Simulation summary

crystal, space group, system, theory, remark, surface formation energy [J/m²]
Nb2Ti2C3N(11-20), "R-3m, no. 166", 7.7 Å thick film, vdW-DF3-opt2, doubtful: it includes the strain energy of another functional's geometry, 3.45
Rh2LaP2(100), "P4/nmm, no. 129", 8.3 Å thick film, PBEsol, -, 1.29